PBEsol predicts that the scandium gallium aluminum oxide ScGa2AlO6 [R3, rhombohedral] has a hole eff. mass (directional harmonic avg.) of 2.241 m_0.